DFT results

Compound  Symmetry  Case  Method  Remark  Result  experiment
Ti2WC3  C2/m, #12  -  r²SCAN  -  V/N 10 Å3/atom  -
δ′-Ti2N  I41/amd, #141  -  r²SCAN with the coupling to phonons  -  electronic heat capacity coefficient calculated with r2SCAN, after any correction for spin-orbit interaction 3.90 mJ/(mol K²)  -
β-Sn(112) slab  -  -  r²SCAN  perhaps lowered by a distortion  surface energy γ 0.5 J/m²  Sn (I41/amd): mean surface energy 0.68 J/m² (polycrystal)
Nb3Mo2Tc3  Pmmm  -  r²SCAN  -  net magnetization 0.0 μB/atom  -
TiTa3  R3m  -  r²SCAN  -  elastic shear modulus 51 GPa; Young's modulus (Y) 140 GPa  -
W3O6(P2O7)  Pnma, #62  -  r²SCAN+rVV10  -  minimum plasma frequency over all directions 1.36 eV; largest principal plasma frequency 3.10 eV; square root of the Fermi-surface average of v_F² 3.53 10⁵ m/s; ρλ 40.3 10⁻¹⁶ Ω m²; (ρλ)_min (best transport axis) 24.2 10⁻¹⁶ Ω m²; product of bulk resistivity and mean free path along the least favourable axis 81.3 10⁻¹⁶ Ω m²  -
NdCuSb2  P4/nmm  (101) surface  r²SCAN  -  surface energy γ 0.8 J/m²  -
Cs2FeO4  Pnma, #62  temperature: 300  self-consistent phonons (a learned potential corrected by r²SCAN+U, on DFT's structure as the potential relaxed it when warm)  -  lowest static phonon frequency in the supercell at 300 K (SCPH, potential corrected to r2SCAN+U) 21 cm-1; static frequency of the softest cell-doubling phonon at 300 K (SCPH, r2SCAN+U-corrected potential) 21 cm-1; SCPH-renormalized static frequency of the softest optical phonon at q = 0 and T = 300 K in an ML potential corrected to r2SCAN+U 36 cm-1; SCPH static frequency of the lowest Γ-point optical mode (if polar) at 300 K with a machine-learned potential corrected to r2SCAN+U 36 cm-1; anharmonicity metric σ calculated by SCPH at 300 K with a potential corrected against r2SCAN+U 0.27; phonon free energy at 300 K by SCPH using a machine-learned potential corrected to r2SCAN+U -3.4 meV/atom  -
Co3Mn10N13  C2/m, #12  -  r²SCAN  -  net magnetization 0.0 μB/atom  -
YAg3S2Cl2  R-3m  -  r²SCAN  -  elastic shear modulus 16 GPa; Young's modulus (Y) 44 GPa  -
TiNb3O6  R-3, #148  -  r²SCAN+U  -  net magnetization 0.0 μB/atom  -
TiPt2Zn  Fm-3m  (110) surface  r²SCAN  -  surface energy γ 1.5 J/m²  -
Te3O7  C2/c, #15  -  HSE06+D3  -  ΔHf -0.8 eV atom⁻¹  -
Mg2Ni3O8  R-3m  temperature: 300  r²SCAN+U  -  lattice thermal conductivity along the c axis at 300 K (BTE, r2SCAN+U) 12.18 W/mK; relative increase in r²SCAN+U κph at T = 300 K with isotope scattering switched off 3.9 %  -
MgGa2GeN4  I-42m, #121  temperature: 300  Boltzmann equation in PET-MAD, on a structure that the potential relaxed and DFT didn't  -  off-diagonal share of the lattice thermal conductivity at 300 K in an MLIP-based BTE calculation 0.24 %; four-phonon scattering fraction for heat-carrying phonons at 300 K (BTE, MLIP) 2.3 %; MLIP-BTE mean free path Λ50 at 50% thermal conductivity accumulation at 300 K 315.4 nm; aa component of the lattice thermal conductivity tensor at 300 K (phonon Boltzmann equation, ML interatomic potential) 87.24 W/mK; κph,b (300 K, MLIP + BTE) 87.24 W/mK; MLIP-based BTE lattice thermal conductivity along c at 300 K 85.45 W/mK  -
Li3NiIr5Zn  Cm, #8  -  GGA-PBEsol  -  elastic shear modulus 82 GPa; Young's modulus (Y) 216 GPa  -
K2Mg3Te4  Pm  -  r²SCAN  -  ion-clamped dielectric constant (r²SCAN) 4.59  -
Cr4Al(20-25) slab  R-3m, #166  -  r²SCAN  -  surface energy γ 2.3 J/m²  -
CdInSbTe  R3m, #160  temperature: 300  Boltzmann equation in PET-MAD, on a structure that the potential relaxed and DFT didn't  -  off-diagonal share of the lattice thermal conductivity at 300 K in an MLIP-based BTE calculation 1.04 %; four-phonon scattering fraction for heat-carrying phonons at 300 K (BTE, MLIP) 21.0 %; MLIP-BTE mean free path Λ50 at 50% thermal conductivity accumulation at 300 K 140.4 nm; aa component of the lattice thermal conductivity tensor at 300 K (phonon Boltzmann equation, ML interatomic potential) 6.08 W/mK; κph,b (300 K, MLIP + BTE) 6.08 W/mK; MLIP-based BTE lattice thermal conductivity along c at 300 K 5.78 W/mK  -
CuBe3BS5  C2221, #20  -  r²SCAN  -  ΔHf -0.9 eV atom⁻¹  -
Ru2TiGe  P63/mmc, #194  -  r²SCAN+rVV10  -  theoretical density 8.90 g/cm3; E_hull (compound itself excluded from the hull) 454 meV/atom; atomization energy per atom 5.92 eV atom⁻¹; D(EF) 1.05 per eV per atom  -
Be2Sn2As3P  C2, #5  -  HSE  -  calculated minimum vertical gap between the valence and conduction bands 1.54 eV  -
MnFeCoAl2B2  P2/m, #10  -  r²SCAN  -  theoretical density 5.92 g/cm3; E_hull (compound itself excluded from the hull) 23 meV/atom; atomization energy per atom 4.99 eV atom⁻¹; D(EF) 0.33 per eV per atom  -
Li4CdP2  Cc, #9  -  HSE  -  calculated minimum vertical gap between the valence and conduction bands 1.78 eV  -